InGaZnO4 with an amorphous structure, O atom (bonded to 3 In and 1 Ga; 3.78 Å from the defect) at interstitial H (charge +1; as a hydroxyl; nearest metals Ga at 2.4 Å, Ga at 2.5 Å, Zn at 2.7 Å, Ga at 3.0 Å and Ga at 3.1 Å); LAK on r2SCAN geometries (remark: such values missed their lab check; a learned potential made the glass); oxygen-17 quadrupolar coupling C_Q -1.97 MHz